Calculated properties

With r²SCAN, we obtain for the barium niobium fluoride Ba<sub>2</sub>NbF<sub>8</sub> in #8 a theoretical density of 5.08 g/cc, an E<sub>compound</sub> − E<sub>competing</sub> phases of 55 meV atom⁻¹ and a cohesive energy per atom of 5.37 eV atom⁻¹. Calculations on the niobium nickel boride NbNiB<sub>3</sub> in #63 with r²SCAN yield a theoretical density of 6.93 g/cc, an E<sub>compound</sub> − E<sub>competing</sub> phases of 41 meV atom⁻¹, a cohesive energy per atom of 6.45 eV atom⁻¹ and a density of states at the Fermi level of 0.55 per eV per atom. With r²SCAN, we obtain for KYP<sub>2</sub>O<sub>7</sub> in #15 a theoretical density of 3.11 g/cc and a cohesive energy per atom of 5.78 eV atom⁻¹. With r²SCAN, we obtain for the Pd-Cd-Al compound Pd<sub>2</sub>CdAl in #123 a theoretical density of 9.40 g/cc, an E<sub>compound</sub> − E<sub>competing</sub> phases of -15 meV atom⁻¹, a cohesive energy per atom of 3.94 eV atom⁻¹ and a density of states at the Fermi level of 0.35 per eV per atom. With r²SCAN, we obtain for the lithium iridium oxide Li<sub>2</sub>IrO<sub>3</sub> in #2 a theoretical density of 7.88 g/cc and an E<sub>compound</sub> − E<sub>competing</sub> phases of 9 meV atom⁻¹. With r²SCAN, we obtain for TiW7 in Im-3m a theoretical density of 17.51 g/cc, an E<sub>compound</sub> − E<sub>competing</sub> phases of 7 meV atom⁻¹, a cohesive energy per atom of 7.62 eV atom⁻¹ and a density of states at the Fermi level of 0.31 per eV per atom. Calculations on gallium rhodium ruthenium fluoride (Ga₇Rh₈RuF₄₈) in R-3 with r2SCAN0 yield a theoretical density of 5.22 g/cc and an E<sub>compound</sub> − E<sub>competing</sub> phases of 11 meV atom⁻¹. With r²SCAN, we obtain for Th<sub>4</sub>Si<sub>3</sub>S in #139 a theoretical density of 8.10 g/cc, an E<sub>compound</sub> − E<sub>competing</sub> phases of -10 meV atom⁻¹, a cohesive energy per atom of 6.19 eV atom⁻¹ and a density of states at the Fermi level of 0.41 per eV per atom. Calculations on Ni40Si16O in C2/m (no spin) with r²SCAN yield a theoretical density of 7.60 g/cc, a cohesive energy per atom of 5.04 eV atom⁻¹ and a density of states at the Fermi level of 0.50 per eV per atom. Calculations on the sodium platinum selenide Na<sub>2</sub>PtSe<sub>2</sub> in #36 with optB86b-vdW yield a theoretical density of 5.89 g/cc and an E<sub>compound</sub> − E<sub>competing</sub> phases of -25 meV atom⁻¹. With r2SCAN+rVV10, we obtain for HgGa<sub>4</sub>As<sub>4</sub>Se in #160 a theoretical density of 6.05 g/cc, an E<sub>compound</sub> − E<sub>competing</sub> phases of 17 meV atom⁻¹ and a cohesive energy per atom of 3.18 eV atom⁻¹. Calculations on gamma-CuI with r2SCAN+rVV10 yield a theoretical density of 5.91 g/cc, an E<sub>compound</sub> − E<sub>competing</sub> phases of 26 meV atom⁻¹ and a cohesive energy per atom of 2.96 eV atom⁻¹. In the lab, it shows a density of 5.62 g/cm³ (cubic) and a cohesive energy of 125 kcal/mol, or 2.71 eV per atom (thermochemical cycle). Calculations on Li<sub>6</sub>Ni<sub>9</sub>(PO<sub>4</sub>)<sub>8</sub> in #2 with r2SCAN+U yield a theoretical density of 3.83 g/cc and an E<sub>compound</sub> − E<sub>competing</sub> phases of 57 meV atom⁻¹. Calculations on the Zr-Ni-Zn-Al compound ZrNi<sub>2</sub>ZnAl<sub>4</sub> in #139 with r²SCAN yield a theoretical density of 5.51 g/cc, an E<sub>compound</sub> − E<sub>competing</sub> phases of 35 meV atom⁻¹, a cohesive energy per atom of 4.42 eV atom⁻¹ and a density of states at the Fermi level of 0.40 per eV per atom. With r²SCAN, we obtain for the Mn-Co-Ga compound Mn<sub>3</sub>Co<sub>3</sub>Ga<sub>2</sub> in #47 a theoretical density of 7.82 g/cc, an E<sub>compound</sub> − E<sub>competing</sub> phases of 41 meV atom⁻¹, a cohesive energy per atom of 3.90 eV atom⁻¹ and a density of states at the Fermi level of 0.53 per eV per atom. With r²SCAN, we obtain for Nb8Rh23Ag in P4/mmm a theoretical density of 11.48 g/cc, an E<sub>compound</sub> − E<sub>competing</sub> phases of 34 meV atom⁻¹, a cohesive energy per atom of 6.13 eV atom⁻¹ and a density of states at the Fermi level of 0.56 per eV per atom.